Calculated properties

## Y2InS (space group R-3m)
HSE results
atomic volume: 24.9 Å3/atom